Simulation summary

r²SCAN on HSE06 geometries run on AlN, Al-site Y complexed with a missing N atom, charge -1, spin 1, about Cs symmetry, nucleus: Al with 3 N at 1.90 to 1.95 Å, 2.91 Å from the atom with the most spin, mean of 2 alike (remark: the ground state is unsure) finished: e²qQ/h of ²⁷Al = -4.40 MHz, net unpaired spin inside the atomic Voronoi polyhedron = 0.266 electrons
DD-PBE0 on HSE06 geometries run on α-Al2O3, Al-site Ga complexed with an interstitial H atom, charge 0, spin 1/2, about C3 symmetry, nucleus: Al with 6 O at 1.85 to 1.98 Å, 3.67 Å from the atom with the most spin, mean of 3 alike, the lower in isotropic coupling's size of 2 such (remark: this charge is never the stable one) finished: e²qQ/h of ²⁷Al = 2.21 MHz, net unpaired spin inside the atomic Voronoi polyhedron = 0.001 electrons
HSE06 run on ordered Hf0.5Zr0.5O2 (Pc), Zr-site Al complexed with a missing O atom, polar orthorhombic phase, Hf and Zr in alternate (001) planes, charge 0, spin 1/2, on the O site with 2 Hf and 2 Zr at a mean 2.19 Å, about C1 symmetry, nucleus: Al with 6 O at 1.90 to 2.14 Å, part of the defect, 3.8 Å from the atom with the most spin finished: e²qQ/h of ²⁷Al = -4.21 MHz, electric field gradient asymmetry parameter = 0.78, net unpaired spin inside the atomic Voronoi polyhedron = 0.002 electrons
r²SCAN on HSE06 geometries run on α-quartz SiO2 (P3221), Al on Si's site next to Sn on Si's site, charge 0, spin 1/2, about C1 symmetry, nucleus: Al with 4 O at 1.69 to 1.82 Å, part of the defect, 1.82 Å from the atom with the most spin (remark: HSE06, which gave the structure, may spread the hole too far) finished: e²qQ/h of ²⁷Al = 14.4 MHz, net unpaired spin inside the atomic Voronoi polyhedron = -0.013 electrons